Relaxed structures from a DFT study of interstitial Li at the coherent twin boundary on (111) in GaP (F-43m); a rotation twin

They can include metastable forms, forms that only their symmetry keeps from distorting, and reference structures, such as a clean host or a free molecule. Many lattices were held, and may come from another functional. Learned potentials proposed many of the starting structures, and made any amorphous part.

A periodic cell with the fault and a point defect at one site (144 Ga, 1 Li and 144 P atoms, charge +1), relaxed in r2SCAN:
289
Lattice="11.5961 -6.695 0 0 13.3901 0 0 0 37.8991" pbc="T T T"
P 9.658 -3.351 2.346
P 3.862 -0.012 2.345
P 7.731 -0.006 2.346
P 11.592 -0.003 2.346
P 1.923 3.347 2.345
P 5.802 3.347 2.345
P 9.662 3.344 2.346
P 3.862 6.693 2.346
P 7.729 6.691 2.346
P 11.591 6.689 2.346
P 1.929 10.035 2.346
P 5.796 10.036 2.346
Ga 11.587 -4.47 3.125
Ga 5.801 -1.123 3.125
Ga 9.664 -1.122 3.132
Ga 3.863 2.228 3.079
Ga 7.734 2.224 3.125
Ga 11.593 2.227 3.132
Ga 1.93 5.58 3.125
Ga 5.796 5.581 3.125
Ga 9.659 5.574 3.131
Ga 3.863 8.925 3.132
Ga 7.728 8.921 3.132
Ga 1.925 12.265 3.126
P 11.577 -4.462 5.499
P 5.799 -1.136 5.499
P 9.662 -1.12 5.504
P 3.862 2.228 5.477
P 7.744 2.233 5.499
P 11.593 2.227 5.505
P 1.917 5.586 5.5
P 5.808 5.586 5.5
P 9.66 5.574 5.504
P 3.863 8.924 5.505
P 7.728 8.922 5.505
P 1.927 12.254 5.5
Ga 7.737 -2.241 6.295
Ga 11.591 -2.234 6.297
Ga 1.885 1.087 6.261
Ga 5.84 1.087 6.261
Ga 9.669 1.107 6.296
Ga 3.863 4.511 6.262
Ga 7.731 4.461 6.296
Ga 11.585 4.455 6.295
Ga 1.93 7.817 6.295
Ga 5.795 7.816 6.296
Ga 9.652 7.802 6.295
Ga 3.863 11.151 6.296
Li 3.861 2.228 7.876
P 9.658 -5.577 8.662
P 7.728 -2.241 8.662
P 11.581 -2.226 8.663
P 1.906 1.098 8.676
P 5.821 1.099 8.676
P 9.667 1.117 8.663
P 3.864 4.489 8.676
P 7.745 4.469 8.662
P 1.926 7.809 8.663
P 5.803 7.81 8.663
P 0.001 11.149 8.663
P 3.865 11.139 8.663
Ga 9.658 -3.351 9.472
Ga 3.864 -0.053 9.504
Ga 7.773 -0.028 9.485
Ga 11.594 0.002 9.474
Ga 9.668 3.343 9.473
Ga 1.888 3.37 9.504
Ga 5.842 3.37 9.503
Ga 3.864 6.742 9.486
Ga 7.731 6.697 9.472
Ga 11.552 6.667 9.486
Ga 1.929 10.037 9.473
Ga 5.801 10.037 9.475
P 5.799 -3.348 11.845
P 9.664 -3.348 11.844
P 7.735 -0.003 11.85
P 9.665 3.347 11.844
P 0.001 6.695 11.845
P 7.732 6.695 11.844
P 1.933 10.041 11.844
P 3.867 -0.004 11.861
P 1.93 3.349 11.861
P 5.802 3.349 11.86
P 3.867 6.698 11.85
P 11.594 6.693 11.85
Ga 9.661 -5.577 12.644
Ga 7.732 -2.236 12.645
Ga 11.588 -2.228 12.648
Ga 1.93 1.113 12.645
Ga 5.804 1.113 12.646
Ga 9.668 1.118 12.644
Ga 3.867 4.468 12.646
Ga 7.74 4.468 12.648
Ga 1.93 7.812 12.644
Ga 5.803 7.812 12.644
Ga 3.866 11.148 12.648
Ga 0.001 11.153 12.644
P 9.666 -5.577 15.001
P 3.868 -2.231 15.004
P 7.734 -2.23 15.002
P 1.934 1.117 15.002
P 5.802 1.117 15.002
P 9.667 1.118 15.002
P 0.002 4.466 15.004
P 3.868 4.466 15.002
P 7.735 4.466 15.004
P 1.935 7.813 15.002
P 5.801 7.813 15.002
P 0.003 11.16 15.001
Ga 7.734 -4.462 15.795
Ga 1.935 -1.115 15.794
Ga 5.801 -1.115 15.794
Ga 9.665 -1.113 15.795
Ga 0.001 2.234 15.794
Ga 3.868 2.234 15.792
Ga 7.735 2.234 15.794
Ga 1.935 5.582 15.794
Ga 5.802 5.583 15.794
Ga 9.668 5.582 15.795
Ga 0.003 8.929 15.795
Ga 3.868 8.928 15.795
P 7.734 -4.459 18.155
P 1.936 -1.112 18.154
P 5.802 -1.112 18.154
P 9.667 -1.112 18.155
P 0.004 2.235 18.154
P 3.87 2.236 18.153
P 7.734 2.235 18.154
P 1.936 5.583 18.154
P 5.802 5.583 18.154
P 9.668 5.583 18.155
P 0.004 8.93 18.155
P 3.87 8.93 18.155
Ga 5.802 -3.344 18.946
Ga 9.668 -3.344 18.945
Ga 0.004 0.004 18.947
Ga 3.87 0.004 18.944
Ga 7.735 0.004 18.945
Ga 1.937 3.351 18.944
Ga 5.802 3.351 18.946
Ga 9.668 3.351 18.944
Ga 0.004 6.699 18.946
Ga 3.87 6.699 18.945
Ga 7.735 6.699 18.944
Ga 1.937 10.047 18.944
P 5.803 -3.341 21.308
P 9.668 -3.341 21.307
P 0.005 0.006 21.308
P 3.87 0.007 21.306
P 7.736 0.006 21.307
P 1.938 3.354 21.306
P 5.803 3.353 21.307
P 9.668 3.354 21.307
P 0.005 6.701 21.308
P 3.87 6.701 21.307
P 7.736 6.701 21.307
P 1.938 10.049 21.307
Ga 9.668 -5.573 22.096
Ga 3.87 -2.225 22.096
Ga 7.736 -2.225 22.097
Ga 1.938 1.122 22.097
Ga 5.803 1.122 22.097
Ga 9.668 1.122 22.096
Ga 0.005 4.469 22.097
Ga 3.87 4.47 22.096
Ga 7.736 4.47 22.096
Ga 1.938 7.817 22.097
Ga 5.803 7.817 22.097
Ga 0.005 11.164 22.097
P 9.666 -5.573 24.46
P 3.868 -2.226 24.46
P 7.734 -2.226 24.461
P 1.936 1.122 24.46
P 5.801 1.122 24.46
P 9.667 1.122 24.46
P 0.003 4.469 24.46
P 3.868 4.469 24.46
P 7.734 4.469 24.46
P 1.936 7.817 24.461
P 5.801 7.817 24.46
P 0.003 11.164 24.46
Ga 7.734 -4.458 25.248
Ga 1.935 -1.11 25.247
Ga 5.801 -1.11 25.247
Ga 9.666 -1.11 25.247
Ga 0.003 2.238 25.247
Ga 3.868 2.237 25.247
Ga 7.734 2.237 25.247
Ga 1.936 5.585 25.247
Ga 5.801 5.585 25.247
Ga 9.666 5.585 25.247
Ga 0.003 8.933 25.247
Ga 3.868 8.933 25.247
P 7.731 -4.461 27.612
P 1.933 -1.113 27.612
P 5.798 -1.113 27.612
P 9.664 -1.113 27.612
P 0 2.234 27.612
P 3.866 2.235 27.612
P 7.731 2.234 27.612
P 1.933 5.582 27.612
P 5.798 5.582 27.612
P 9.664 5.582 27.612
P 0 8.929 27.612
P 3.866 8.929 27.612
Ga 5.798 -3.345 28.404
Ga 9.663 -3.345 28.403
Ga 0 0.003 28.403
Ga 3.865 0.002 28.403
Ga 7.731 0.002 28.403
Ga 1.933 3.349 28.403
Ga 9.663 3.35 28.403
Ga 5.798 3.35 28.403
Ga 0 6.698 28.403
Ga 3.865 6.697 28.403
Ga 7.731 6.697 28.403
Ga 1.933 10.045 28.403
P 11.595 -6.693 30.783
P 5.797 -3.346 30.783
P 9.662 -3.346 30.782
P 3.864 0.002 30.782
P 7.729 0.002 30.782
P 11.595 0.002 30.783
P 1.931 3.349 30.782
P 5.797 3.349 30.783
P 9.662 3.349 30.782
P 3.864 6.697 30.783
P 7.729 6.697 30.783
P 1.931 10.044 30.782
Ga 7.729 -4.462 31.569
Ga 11.595 -4.462 31.568
Ga 1.931 -1.114 31.569
Ga 5.797 -1.114 31.568
Ga 9.662 -1.114 31.568
Ga 3.864 2.233 31.569
Ga 7.729 2.233 31.569
Ga 11.595 2.233 31.568
Ga 1.931 5.581 31.569
Ga 5.797 5.581 31.569
Ga 9.662 5.581 31.569
Ga 3.864 8.929 31.569
P 11.593 -4.466 33.937
P 5.795 -1.118 33.937
P 9.66 -1.118 33.936
P 3.862 2.23 33.937
P 7.727 2.23 33.937
P 11.593 2.229 33.937
P 1.929 5.577 33.937
P 5.795 5.577 33.937
P 9.66 5.577 33.937
P 3.862 8.925 33.937
P 7.727 8.925 33.937
P 1.929 12.272 33.937
Ga 7.728 -2.234 34.719
Ga 11.592 -2.234 34.718
Ga 1.929 1.114 34.718
Ga 5.795 1.113 34.719
Ga 9.66 1.114 34.719
Ga 3.862 4.461 34.719
Ga 7.728 4.461 34.719
Ga 11.593 4.461 34.719
Ga 1.93 7.809 34.719
Ga 5.795 7.808 34.719
Ga 9.66 7.809 34.719
Ga 3.862 11.156 34.719
P 7.728 -2.236 37.09
P 11.592 -2.235 37.09
P 1.929 1.111 37.091
P 5.796 1.112 37.091
P 9.661 1.112 37.09
P 3.862 4.46 37.091
P 7.729 4.46 37.09
P 11.593 4.459 37.09
P 1.93 7.807 37.09
P 5.796 7.807 37.09
P 9.661 7.807 37.091
P 3.862 11.153 37.091
Ga 9.66 -3.352 37.872
Ga 3.863 -0.005 37.868
Ga 7.73 -0.005 37.872
Ga 11.594 -0.003 37.872
Ga 1.929 3.344 37.868
Ga 5.797 3.345 37.867
Ga 9.662 3.343 37.872
Ga 3.863 6.693 37.872
Ga 7.729 6.692 37.872
Ga 11.593 6.69 37.872
Ga 1.93 10.038 37.872
Ga 5.796 10.038 37.872

A periodic cell with the fault and a point defect at one site (144 Ga, 1 Li and 144 P atoms, charge +1), relaxed in r2SCAN:
289
Lattice="11.5961 -6.695 0 0 13.3901 0 0 0 37.8991" pbc="T T T"
P 9.66 -3.353 2.349
P 3.861 -0.005 2.35
P 11.592 -0.006 2.35
P 9.658 3.341 2.348
P 7.726 6.688 2.348
P 1.929 10.037 2.348
P 5.794 10.036 2.35
P 7.727 -0.006 2.351
P 1.928 3.342 2.35
P 5.794 3.342 2.351
P 3.86 6.69 2.351
P 11.592 6.689 2.352
Ga 11.592 -4.469 3.133
Ga 5.793 -1.121 3.132
Ga 9.661 -1.122 3.133
Ga 3.861 2.227 3.132
Ga 7.726 2.226 3.133
Ga 11.592 2.227 3.128
Ga 1.929 5.573 3.133
Ga 5.793 5.574 3.132
Ga 9.659 5.573 3.132
Ga 3.862 8.923 3.132
Ga 7.728 8.92 3.128
Ga 1.93 12.268 3.133
P 11.595 -4.466 5.506
P 5.798 -1.118 5.505
P 9.666 -1.119 5.505
P 3.865 2.23 5.506
P 7.73 2.23 5.505
P 1.932 5.578 5.506
P 5.797 5.577 5.505
P 9.661 5.576 5.504
P 0 8.925 5.498
P 3.866 8.928 5.505
P 7.73 8.925 5.498
P 1.932 12.272 5.506
Ga 3.866 -2.231 6.289
Ga 7.733 -2.235 6.28
Ga 1.932 1.114 6.285
Ga 5.798 1.114 6.284
Ga 9.666 1.115 6.28
Ga 0.002 4.46 6.289
Ga 3.865 4.463 6.285
Ga 7.729 4.461 6.289
Ga 11.595 4.459 6.281
Ga 1.932 7.812 6.28
Ga 5.8 7.812 6.28
Ga 9.66 7.809 6.281
P 9.66 -5.575 8.652
P 3.869 -2.227 8.664
P 7.736 -2.236 8.652
P 1.935 1.118 8.661
P 5.802 1.118 8.66
P 9.673 1.12 8.651
P 0.005 4.465 8.664
P 3.868 4.467 8.661
P 7.731 4.465 8.664
P 1.932 7.818 8.651
P 5.806 7.819 8.652
P 0.002 11.154 8.652
Ga 5.803 -3.342 9.447
Ga 9.669 -3.346 9.449
Ga 3.869 0.006 9.446
Ga 7.743 -0.002 9.416
Ga 1.938 3.349 9.446
Ga 5.799 3.349 9.444
Ga 9.666 3.349 9.446
Ga 0.006 6.698 9.446
Ga 3.87 6.709 9.417
Ga 7.732 6.698 9.447
Ga 11.592 6.693 9.418
Ga 1.936 10.048 9.448
P 5.807 -3.328 11.831
P 9.679 -3.347 11.832
P 3.872 0.019 11.843
P 7.805 -0.031 11.803
P 5.796 3.35 11.841
P 9.66 3.349 11.83
P 1.948 3.351 11.842
P 0.018 6.7 11.83
P 7.727 6.698 11.83
P 11.536 6.664 11.805
P 3.873 6.782 11.804
P 1.937 10.063 11.831
Ga 9.644 -5.568 12.638
Ga 3.873 -2.226 12.638
Ga 7.748 -2.248 12.638
Ga 1.825 1.059 12.584
Ga 5.921 1.056 12.581
Ga 9.696 1.128 12.636
Ga 11.592 4.447 12.638
Ga 0.005 4.474 12.638
Ga 7.738 4.472 12.638
Ga 3.872 4.606 12.581
Ga 1.924 7.841 12.637
Ga 5.822 7.84 12.638
Li 3.881 2.243 13.398
P 9.671 -5.568 14.998
P 3.872 -2.226 14.997
P 7.737 -2.219 14.998
P 1.946 1.13 14.986
P 5.798 1.13 14.985
P 9.67 1.127 14.996
P 0.002 4.476 14.997
P 3.872 4.466 14.985
P 7.741 4.477 14.996
P 1.941 7.819 14.998
P 5.804 7.821 14.998
P 0.008 11.17 14.998
Ga 7.737 -4.452 15.796
Ga 1.945 -1.113 15.79
Ga 5.799 -1.113 15.791
Ga 9.666 -1.102 15.795
Ga 0.002 2.25 15.79
Ga 7.742 2.25 15.788
Ga 1.93 5.588 15.791
Ga 5.813 5.589 15.789
Ga 9.673 5.591 15.794
Ga 0.007 8.937 15.795
Ga 3.872 8.933 15.796
Ga 3.871 2.242 15.919
P 7.737 2.239 18.15
P 5.802 5.589 18.15
P 7.736 -4.454 18.155
P 1.936 -1.105 18.152
P 5.806 -1.106 18.152
P 9.67 -1.106 18.154
P 0.005 2.239 18.151
P 3.871 2.24 18.229
P 1.94 5.59 18.152
P 9.669 5.588 18.154
P 0.007 8.936 18.155
P 3.872 8.936 18.155
Ga 5.803 -3.34 18.949
Ga 9.668 -3.338 18.947
Ga 7.738 0.009 18.949
Ga 9.67 3.356 18.946
Ga 0.004 6.705 18.949
Ga 3.872 6.706 18.95
Ga 7.737 6.705 18.946
Ga 1.938 10.051 18.946
Ga 0.003 0.008 18.95
Ga 3.871 -0.017 18.967
Ga 1.916 3.369 18.966
Ga 5.825 3.369 18.965
P 5.802 -3.341 21.31
P 9.667 -3.342 21.308
P 0.003 0.004 21.31
P 3.869 0.001 21.322
P 7.735 0.006 21.309
P 1.933 3.355 21.321
P 5.805 3.354 21.32
P 9.667 3.352 21.307
P 0.005 6.7 21.309
P 3.87 6.701 21.309
P 7.734 6.7 21.308
P 1.936 10.049 21.308
Ga 9.666 -5.574 22.102
Ga 3.868 -2.232 22.109
Ga 7.735 -2.227 22.102
Ga 11.595 -2.224 22.108
Ga 1.932 1.119 22.106
Ga 5.804 1.119 22.106
Ga 9.668 1.121 22.102
Ga 3.869 4.471 22.106
Ga 7.738 4.47 22.107
Ga 1.936 7.817 22.102
Ga 5.802 7.816 22.102
Ga 0.003 11.162 22.102
P 9.663 -5.579 24.463
P 7.731 -2.232 24.463
P 11.595 -2.231 24.468
P 1.932 1.115 24.467
P 5.799 1.116 24.466
P 9.664 1.116 24.463
P 3.866 4.464 24.466
P 7.733 4.464 24.467
P 1.933 7.811 24.463
P 5.798 7.811 24.464
P 0 11.158 24.464
P 3.865 11.156 24.469
Ga 7.731 -4.464 25.255
Ga 11.594 -4.464 25.256
Ga 5.798 -1.117 25.256
Ga 9.661 -1.116 25.256
Ga 3.865 2.231 25.256
Ga 7.732 2.231 25.256
Ga 1.932 5.58 25.256
Ga 5.799 5.579 25.256
Ga 9.664 5.579 25.256
Ga 0 8.926 25.255
Ga 3.865 8.924 25.257
Ga 1.932 12.273 25.257
P 11.595 -4.467 27.618
P 5.797 -1.12 27.617
P 9.661 -1.119 27.617
P 3.863 2.228 27.617
P 7.729 2.23 27.617
P 1.93 5.577 27.617
P 5.797 5.576 27.617
P 9.662 5.576 27.617
P -0.001 8.923 27.617
P 3.863 8.922 27.618
P 7.728 8.924 27.616
P 1.93 12.271 27.618
Ga 9.661 -3.351 28.41
Ga 3.864 -0.004 28.41
Ga 7.728 -0.003 28.41
Ga 11.593 -0.004 28.411
Ga 1.931 3.344 28.41
Ga 5.795 3.344 28.411
Ga 9.662 3.344 28.41
Ga 3.863 6.691 28.411
Ga 7.729 6.692 28.41
Ga 11.593 6.691 28.412
Ga 1.931 10.039 28.411
Ga 5.795 10.038 28.412
P 9.658 -3.356 30.786
P 3.86 -0.008 30.787
P 7.725 -0.008 30.787
P 11.59 -0.008 30.787
P 1.927 3.339 30.787
P 5.793 3.34 30.787
P 9.658 3.339 30.787
P 3.859 6.687 30.787
P 7.725 6.687 30.787
P 11.591 6.687 30.788
P 1.927 10.034 30.787
P 5.793 10.035 30.788
Ga 11.591 -4.471 31.577
Ga 5.792 -1.124 31.577
Ga 9.658 -1.125 31.576
Ga 3.86 2.223 31.576
Ga 7.725 2.223 31.577
Ga 11.59 2.224 31.577
Ga 1.926 5.571 31.577
Ga 5.792 5.571 31.576
Ga 9.658 5.571 31.576
Ga 3.86 8.918 31.576
Ga 7.725 8.918 31.577
Ga 1.927 12.266 31.577
P 11.589 -4.474 33.942
P 5.791 -1.126 33.942
P 9.656 -1.126 33.941
P 3.858 2.221 33.941
P 7.723 2.221 33.942
P 11.589 2.221 33.942
P 1.925 5.569 33.942
P 5.791 5.569 33.942
P 9.656 5.569 33.941
P 3.858 8.917 33.942
P 7.723 8.916 33.942
P 1.925 12.264 33.942
Ga 7.723 -2.242 34.728
Ga 11.589 -2.242 34.726
Ga 1.926 1.106 34.728
Ga 5.791 1.105 34.727
Ga 9.655 1.105 34.727
Ga 3.858 4.453 34.726
Ga 7.723 4.453 34.727
Ga 11.589 4.453 34.727
Ga 1.925 7.801 34.728
Ga 5.79 7.8 34.727
Ga 9.656 7.8 34.727
Ga 3.858 11.148 34.727
P 7.723 -2.238 37.096
P 11.59 -2.24 37.094
P 1.925 1.109 37.096
P 5.792 1.108 37.095
P 9.657 1.109 37.095
P 3.859 4.456 37.095
P 7.723 4.456 37.095
P 11.59 4.456 37.095
P 1.926 7.803 37.096
P 5.791 7.803 37.095
P 9.658 7.804 37.095
P 3.859 11.152 37.095
Ga 9.657 -3.353 37.878
Ga 3.859 -0.005 37.878
Ga 7.725 -0.006 37.88
Ga 11.59 -0.008 37.879
Ga 1.927 3.341 37.879
Ga 5.791 3.34 37.879
Ga 9.657 3.341 37.877
Ga 3.859 6.688 37.879
Ga 7.725 6.688 37.878
Ga 11.589 6.687 37.88
Ga 1.927 10.036 37.878
Ga 5.791 10.035 37.879

A periodic cell with the fault and a point defect at one site (144 Ga, 1 Li and 144 P atoms, charge +1), relaxed in r2SCAN:
289
Lattice="11.5961 -6.695 0 0 13.3901 0 0 0 37.8991" pbc="T T T"
P 5.803 -3.351 2.357
P 9.669 -3.351 2.356
P 0.005 -0.003 2.357
P 3.87 -0.003 2.356
P 7.736 -0.003 2.356
P 1.938 3.344 2.356
P 5.803 3.344 2.358
P 9.668 3.344 2.356
P 0.005 6.692 2.357
P 3.871 6.692 2.356
P 7.736 6.692 2.356
P 1.938 10.04 2.357
Ga 7.736 -4.466 3.146
Ga 1.938 -1.119 3.146
Ga 5.803 -1.119 3.146
Ga 9.668 -1.119 3.146
Ga 0.005 2.229 3.146
Ga 3.87 2.229 3.146
Ga 7.736 2.228 3.146
Ga 1.938 5.576 3.146
Ga 5.803 5.576 3.146
Ga 9.669 5.576 3.146
Ga 0.005 8.924 3.146
Ga 3.87 8.923 3.146
P 7.733 -4.465 5.51
P 1.935 -1.118 5.51
P 5.8 -1.118 5.51
P 9.665 -1.118 5.51
P 0.002 2.23 5.51
P 3.867 2.23 5.51
P 7.732 2.23 5.51
P 1.934 5.577 5.51
P 5.8 5.577 5.51
P 9.666 5.577 5.51
P 0.002 8.924 5.51
P 3.867 8.925 5.51
Ga 9.665 -5.581 6.297
Ga 3.867 -2.233 6.297
Ga 7.733 -2.233 6.297
Ga 1.935 1.114 6.297
Ga 5.8 1.114 6.297
Ga 9.665 1.114 6.297
Ga 0.002 4.461 6.297
Ga 3.867 4.462 6.297
Ga 7.733 4.462 6.297
Ga 1.935 7.809 6.297
Ga 5.8 7.809 6.297
Ga 0.002 11.156 6.297
P 9.663 -5.58 8.662
P 3.865 -2.232 8.662
P 7.73 -2.232 8.662
P 1.932 1.115 8.662
P 5.797 1.116 8.662
P 9.663 1.115 8.662
P -0.001 4.463 8.662
P 3.865 4.463 8.661
P 7.73 4.463 8.661
P 1.932 7.81 8.662
P 5.798 7.81 8.662
P 0 11.158 8.661
Ga 5.798 -3.348 9.453
Ga 9.663 -3.348 9.452
Ga 0 0 9.453
Ga 3.865 0 9.452
Ga 7.73 0 9.452
Ga 1.932 3.347 9.453
Ga 5.798 3.347 9.453
Ga 9.663 3.347 9.452
Ga -0.001 6.694 9.453
Ga 3.865 6.694 9.452
Ga 7.73 6.695 9.452
Ga 1.932 10.042 9.452
P 9.662 -3.348 11.832
P 3.864 -0.001 11.832
P 7.729 -0.001 11.832
P 11.594 -0.001 11.832
P 1.931 3.347 11.832
P 5.797 3.347 11.832
P 9.662 3.347 11.832
P 3.864 6.694 11.832
P 7.729 6.694 11.832
P 11.595 6.694 11.832
P 1.931 10.041 11.832
P 5.797 10.042 11.832
Ga 7.729 -2.233 12.618
Ga 11.595 -2.233 12.618
Ga 1.931 1.115 12.618
Ga 5.797 1.115 12.618
Ga 9.662 1.115 12.618
Ga 3.864 4.463 12.618
Ga 7.729 4.462 12.618
Ga 11.595 4.462 12.618
Ga 1.931 7.81 12.618
Ga 5.797 7.81 12.618
Ga 9.662 7.81 12.618
Ga 3.864 11.157 12.618
P 3.865 -2.233 14.986
P 7.731 -2.233 14.986
P 1.932 1.115 14.987
P 5.798 1.115 14.986
P 9.663 1.114 14.986
P 0 4.462 14.986
P 3.865 4.462 14.986
P 7.73 4.462 14.986
P 1.932 7.81 14.986
P 5.798 7.81 14.986
P 9.663 7.809 14.986
P 0 11.157 14.986
Ga 5.798 -1.117 15.768
Ga 9.663 -1.117 15.768
Ga 0 2.23 15.768
Ga 3.865 2.23 15.768
Ga 7.731 2.23 15.768
Ga 1.933 5.578 15.768
Ga 5.798 5.578 15.768
Ga 9.663 5.577 15.768
Ga 0 8.926 15.768
Ga 3.865 8.925 15.768
Ga 7.731 8.925 15.768
Ga 1.933 12.272 15.768
P 7.732 -4.466 18.14
P 5.8 -1.118 18.14
P 9.665 -1.118 18.139
P 0.001 2.23 18.14
P 3.867 2.23 18.14
P 7.732 2.229 18.139
P 1.934 5.578 18.14
P 5.799 5.577 18.139
P 9.664 5.576 18.139
P 0.001 8.924 18.139
P 3.867 8.925 18.139
P 1.934 12.271 18.14
Ga 9.664 -3.349 18.921
Ga 3.867 -0.003 18.917
Ga 7.733 -0.003 18.921
Ga 1.934 3.346 18.917
Ga 5.801 3.346 18.92
Ga 9.664 3.344 18.921
Ga 0.001 6.693 18.921
Ga 3.867 6.694 18.921
Ga 7.732 6.693 18.921
Ga 1.934 10.039 18.92
Ga 5.8 10.04 18.921
Ga 0 13.388 18.917
P 5.803 -3.351 21.294
P 9.665 -3.349 21.294
P 3.876 -0.006 21.293
P 7.737 -0.003 21.294
P 5.804 3.346 21.294
P 9.665 3.344 21.293
P 1.936 3.353 21.293
P 0.003 6.694 21.294
P 3.87 6.695 21.294
P 7.732 6.692 21.294
P 11.593 6.689 21.293
P 1.936 10.037 21.294
Ga 1.936 1.113 22.027
Ga 7.733 -2.233 22.08
Ga 11.595 -2.231 22.074
Ga 5.808 1.115 22.074
Ga 9.667 1.114 22.08
Ga 3.874 4.465 22.073
Ga 7.736 4.461 22.079
Ga 1.936 7.806 22.08
Ga 5.803 7.809 22.08
Ga 9.661 7.811 22.074
Ga 0.003 11.15 22.072
Ga 3.869 11.15 22.073
P 1.938 1.114 24.426
P 5.819 1.109 24.448
P 0.003 4.477 24.448
P 3.875 4.478 24.447
P 11.589 4.45 24.447
P 9.654 7.803 24.448
P 3.883 11.146 24.448
P 7.735 -2.233 24.453
P 9.669 1.114 24.453
P 7.738 4.462 24.452
P 1.939 7.807 24.453
P 5.804 7.809 24.453
Ga 7.729 -4.461 25.244
Ga 11.557 -4.44 25.21
Ga 5.806 -1.12 25.244
Ga 9.661 -1.113 25.244
Ga 7.745 2.234 25.244
Ga 3.915 2.256 25.208
Ga 1.939 5.58 25.245
Ga 5.813 5.582 25.244
Ga 9.667 5.575 25.244
Ga 0.006 8.915 25.244
Ga 3.871 8.915 25.243
Ga 1.938 12.221 25.209
Li 1.94 1.115 26.827
P 11.578 -4.452 27.625
P 5.819 -1.127 27.611
P 9.672 -1.113 27.611
P 3.898 2.245 27.623
P 7.742 2.225 27.611
P 1.939 5.593 27.611
P 5.803 5.583 27.611
P 9.655 5.568 27.61
P 0.002 8.922 27.611
P 3.879 8.923 27.611
P 7.733 8.92 27.612
P 1.94 12.243 27.624
Ga 9.627 -3.325 28.434
Ga 7.742 -0.002 28.421
Ga 9.67 3.34 28.421
Ga 5.849 3.37 28.434
Ga 0.004 6.695 28.423
Ga 3.875 6.696 28.421
Ga 7.733 6.694 28.421
Ga 1.94 9.99 28.434
Ga 5.805 10.036 28.423
Ga 3.916 -0.027 28.451
Ga 1.94 3.395 28.452
Ga 11.559 6.666 28.451
P 5.807 -3.351 30.794
P 9.669 -3.35 30.799
P 3.877 -0.005 30.808
P 7.74 -0.003 30.793
P 1.941 3.349 30.809
P 5.809 3.346 30.798
P 9.672 3.343 30.793
P 0.008 6.692 30.794
P 3.875 6.692 30.793
P 7.739 6.691 30.793
P 1.942 10.036 30.798
P 0.005 13.385 30.808
Ga 5.815 -1.123 31.596
Ga 9.672 -1.115 31.593
Ga 0.005 2.231 31.594
Ga 3.878 2.231 31.594
Ga 7.743 2.226 31.592
Ga 1.942 5.586 31.597
Ga 5.807 5.58 31.593
Ga 9.664 5.57 31.597
Ga 0.005 8.922 31.593
Ga 3.878 8.921 31.593
Ga 7.736 8.921 31.593
Ga 1.941 12.266 31.593
P 0.007 8.922 33.95
P 7.739 -4.467 33.95
P 1.94 -1.12 33.95
P 5.807 -1.12 33.953
P 9.671 -1.119 33.95
P 0.007 2.229 33.951
P 3.874 2.229 33.95
P 7.739 2.228 33.95
P 1.941 5.577 33.953
P 5.806 5.576 33.95
P 9.67 5.575 33.953
P 3.874 8.923 33.951
Ga 9.67 -5.583 34.743
Ga 3.874 -2.236 34.743
Ga 7.74 -2.236 34.744
Ga 1.941 1.112 34.741
Ga 5.807 1.112 34.743
Ga 9.671 1.112 34.743
Ga 0.007 4.461 34.743
Ga 3.874 4.461 34.743
Ga 7.738 4.459 34.744
Ga 1.941 7.809 34.744
Ga 5.806 7.807 34.743
Ga 0.007 11.153 34.743
P 9.671 -5.582 37.103
P 3.872 -2.235 37.103
P 7.737 -2.235 37.104
P 1.939 1.113 37.101
P 5.805 1.113 37.103
P 9.67 1.112 37.103
P 0.007 4.461 37.103
P 3.872 4.46 37.103
P 7.737 4.46 37.104
P 1.939 7.808 37.104
P 5.805 7.808 37.103
P 0.007 11.156 37.103
Ga 5.804 -3.351 37.895
Ga 9.67 -3.35 37.893
Ga 0.007 -0.003 37.895
Ga 3.872 -0.003 37.893
Ga 7.737 -0.003 37.893
Ga 1.939 3.344 37.893
Ga 5.804 3.344 37.895
Ga 9.67 3.344 37.893
Ga 0.006 6.692 37.895
Ga 3.872 6.692 37.894
Ga 7.737 6.692 37.893
Ga 1.939 10.039 37.894
